First-principles data

Al7BN8 [Cm], S on N's site, an ordered alloy, on the 2a site with 1 B + 3 Al neighbours at a mean 1.83 Å by DD-RSH-CAM (remark: this charge state isn't settled) -> shortest S–B bond length, q = +1 2.02 Å, S dopant offset from the lattice site at q = +1 0.05 Å, shortest S–B bond length, q = -1 1.98 Å, S dopant offset from the lattice site at q = -1 0.02 Å